DFT results

Si(111) whose top-layer Si atoms each carry one H, etch step (*Si)GeH3 + HCl(g) → *SiH + GeH3Cl(g) (HCl breaking the last Ge-Si back bond), surface area of 1.15 nm² per cell / rev-vdW-DF2//r2SCAN+rVV10 (remark: r2SCAN+rVV10 missed its lab check on barriers) / activation energy Ea, referenced to the adsorbed state 1.54 eV / transition-state energy vs. reactants at infinite separation 1.40 eV / backward barrier from the adsorbed product state 1.72 eV / Ea,overall (largest rise from any state to a later one, incl. desorption) 1.54 eV
Si0.5Ge0.5(100)-(2×1), with one H on each dimer atom, etch step Cl2(g) → Cl (on a further Si) + Cl (on a further Si), with the surface's Ge-Si and Ge-Si parted (the first reaction of Cl2 near the Ge-Ge back bond of (*Ge)2(*SiH)GeH), 1.22 nm² cell / HSE06-D3(BJ)//r2SCAN+rVV10 (remark: r2SCAN+rVV10 missed its lab check on barriers; a lower path may exist; another bond may react more easily; one random arrangement of the alloy; the path was followed in a higher electronic state) / activation energy Ea, referenced to the adsorbed state 0.56 eV / transition-state energy vs. reactants at infinite separation 0.26 eV / reverse activation energy from an intermediate 2.12 eV / max_(i<j) (Ej − Ei) along the reaction path 0.61 eV